Computed values

When a Zn atom (bonded to 4 O; 2.97 Å from the defect) at interstitial H (charge -1; as a hydroxyl; nearest metals Ga at 2.4 Å, Ga at 2.6 Å, Zn at 2.9 Å, In at 2.9 Å and Zn at 3.0 Å) in InGaZnO4 in the amorphous state is calculated with r2SCAN meta-GGA (remark: not checked against measurements; a learned potential made the glass; it may ionize in a larger cell; metals trap two of the electrons, and in HSE06 such forms are almost never as stable as charge +1; includes a lasting rearrangement of the glass; without the cell's charged background, about 0.2 eV higher per unit of positive charge; with the core hole its sign may differ), the initial-state Zn 1s core-level binding energy shift relative to the Zn average in the defect-free film is -0.06 eV and the initial-state ΔBE(Zn 1s) vs. the same atom without the defect is -0.11 eV.